TlIrF6 (R-3, #148) / r2SCAN meta-GGA / electron density of states mass: 3.2 m_e / effective density of conduction states at 300 K: 1.5e+20 per cm³ / distance to the next conduction band of its spin: 0.08 eV / distance to the conduction bottom of the other spin: 2.77 eV / hole mass: 8.8 m_e / hole density of states mass: 7.0 m_e